Calculations on a Si atom (bonded to 4 O at 1.61 to 1.63 Å; 4.9 Å into the amorphous SiO2 from the interface) in a stack of structural model 2 of SiO2 on (001)-oriented Si with HSE06 ΔSCF (remark: atoms' shifts narrowly missed their lab check; one small model of the interface; the frozen core made Si's shifts 12% too large in test molecules; includes this model's interface dipole) yield a ΔEB(Si 2p) referenced to the average line position inside the silicon of 4.26 eV.

Calculations on a Si atom (bonded to 4 O at 1.61 to 1.62 Å; 4.2 Å from the defect's centre; 5.1 Å into the amorphous SiO2 from the interface at the C face (000-1) of 4H-SiC) at interstitial H (charge +1; 3.8 Å into the amorphous SiO2 from the interface at the Si face (0001) of 4H-SiC) in a stack of 4H-SiC slab with SiO2-covered polar surfaces with HSE06 ΔSCF (remark: atoms' shifts narrowly missed their lab check; one small model of the interface; a bond of the stack has broken; the frozen core made Si's shifts 12% too large in test molecules; includes this model's interface dipole) yield a shift in the silicon 2p core-electron binding energy from its mean inside the pristine 4H-SiC of 3.15 eV.